DFT results

Q: What does SCAN+rVV10 give for Pb₂SSe₂Te (space group #156)?
A: The formation energy is -0.1 eV per atom.

Task: estimate the MACE-MPA-0 (machine-learned potential) result for W₈SiGe₃ (space group #89).
Answer: formation energy 0.2 eV per atom